{"compound": "LiCd₂GaS₄", "space_group": "I4̄", "system": "ε_biax = +4.5% in the (001) plane", "method": "CHGNet 0.3.0 (machine-learned potential)", "average volume per atom [Å³/atom]": 23.6}
{"compound": "magnesium metagermanate ilmenite", "system": "uniaxial strain ε = -1% along [11̄00]", "method": "mBJ", "remark": "doubtful", "orientationally averaged effective hole mass (harmonic average) [m0]": 1.954}
{"compound": "Pb2SeBr2", "space_group": "R-3m", "method": "rev-vdW-DF2", "lowest optical-branch frequency at the BZ center (negative for an imaginary mode) [cm^-1]": 39.49}
{"compound": "CoMn", "space_group": "P3m1", "method": "MEAM (force field)", "average volume per atom [Å³/atom]": 11.6}
{"compound": "CaCoS₂O₈", "space_group": "C2/m", "system": "uniaxial strain ε = +1% along [100]", "method": "HSE06", "cell length a [Å]": 8.166, "lattice parameter b [Å]": 5.219, "cell parameter along the c axis [Å]": 7.105, "calculated density [g/cm3]": 3.195, "average nearest-neighbor distance [Å]": 1.583, "minimum distance from O to its nearest neighbors [Å]": 1.446}
{"compound": "ZrFeSi", "space_group": "P4/nmm", "method": "PBEsol", "average volume per atom [Å³/atom]": 14.9}
{"compound": "HfPdNiAl", "space_group": "P3̄m1", "method": "rSCAN", "average DOS within approximately ±0.2 eV of the Fermi level [states/eV per atom]": 0.519}
{"compound": "Cu₂HgSiSTe₃", "space_group": "Cm", "method": "PBE0-1/3", "average volume per atom [Å³/atom]": 25.6}